Crystal & Case & Method & Remark & Calculated initial thin-slab band gap including surface states [eV] & Energy of the highest occupied state of the initial slab, referenced to vacuum [eV] & pre-reaction lowest unoccupied energy level of the slab with respect to vacuum [eV] & Calculated thin-slab band gap including surface states with the products adsorbed [eV] \\
\hline
slab of Si(111) in which every first-layer atom is bonded to one OH & etch step (*Si)3Si(OH) + HF(g) → (*Si)2SiF(OH) + *SiH (HF breaking the Si-Si back bond), 1.15 nm² supercell & HSE06-D3(BJ)//r²SCAN+rVV10 & its k-points omit Γ, so the gap may be too wide & 1.74 & -4.92 & -3.18 & 1.82 \\